Calculated properties

Fe5Sb4 (iron antimonide) [Imm2] by DFT-r2SCAN => total magnetic moment per atom 1.32 μB per atom
intermetallic LaCu [Pm-3m] by DFT-r2SCAN => total magnetic moment per atom 0.00 μB per atom
Li2CaCu3 [P6/mmm] by DFT-r2SCAN => total magnetic moment per atom 0.00 μB per atom
In2CrGeO8 [Amm2] by DFT-r2SCAN => total magnetic moment per atom 0.00 μB per atom
Cs2CeB6O12 [R-3] by r2SCAN+rVV10 => total magnetic moment per atom 0.00 μB per atom
intermetallic Pd3AuGa4 [R3] by DFT-PBE => total magnetic moment per atom 0.00 μB per atom
Cu6Ga4S9 [P1] by DFT (LDA) => total magnetic moment per atom 0.00 μB per atom
Tl2Cu2GeS4 [Pccm] by HSE06+D3 => total magnetic moment per atom 0.00 μB per atom
BaCaSiO4 [Pnma] by DFT-r2SCAN => total magnetic moment per atom 0.00 μB per atom
RhGeAs [P2_1/c] by DFT-r2SCAN => total magnetic moment per atom 0.00 μB per atom
stishovite (silica) [P4_2/mnm] by r2SCAN+rVV10 => total magnetic moment per atom 0.00 μB per atom
potassium dihydrogen vanadate (KVO2(OH)2) [P2_1] by DFT-r2SCAN => total magnetic moment per atom 0.00 μB per atom
NbIrGe (niobium iridium germanide) [Pnma] by DFT-r2SCAN => total magnetic moment per atom 0.00 μB per atom
CsAu4InS4 [P42/nmc] by r2SCAN+rVV10 => total magnetic moment per atom 0.00 μB per atom
CsI3 [R-3m] by r2SCAN+rVV10 => total magnetic moment per atom 0.00 μB per atom
intermetallic LaPt3 [Pm-3m] by r2SCAN+rVV10 => total magnetic moment per atom 0.00 μB per atom